crystal	space group	method	result
hexagonal Mo2GeB	P6_3/mmc, #194	DFT-r2SCAN	nearest neighbours (Mo–B) 2.19 Å; nearest neighbours (Mo–Ge) 2.62 Å
hexagonal In3IrNi2Y3	P-62m, #189	DFT-r2SCAN	nearest neighbours (Ni–In) 2.76 Å; nearest neighbours (Ir–In) 2.77 Å; nearest neighbours (Y–Ir) 2.98 Å
rhombohedral CdPd4Sc3	R-3m, #166	DFT-r2SCAN	nearest neighbours (Sc–Pd) 2.71 Å; nearest neighbours (Pd–Cd) 2.88 Å
CaPtGe2	Cmcm	DFT-r2SCAN	nearest neighbours (Pt–Ge) 2.44 Å; nearest neighbours (Ca–Ge) 3.25 Å